Q: What does DFT-r2SCAN give for Ba3Tb2O5Cl2 (001) [I4/mmm] (Cl termination above Ba, from the bulk band edges) (remark: 4f levels left out)?
A: The electron affinity (EA) is 1.72 eV.

Task: estimate the DFT-r2SCAN result for Cu2CdSnSe2S2 (010) [Fmm2] (CdSnSe2 termination above S, from the bulk band edges).
Answer: electron affinity (EA) 5.10 eV

Q: What does DFT-HSE06 give for LaSi2P6 (110) [Cmc2_1] (2 P termination above LaSiP, from the bulk band edges)?
A: The electron affinity (EA) is 4.07 eV.

Q: What does DFT-r2SCAN give for the (10-1) surface of Cs2NaCo(CN)6 [P21/c] (ending in N over N, C and C, from the bulk band edges)?
A: The electron affinity (EA) is 2.61 eV.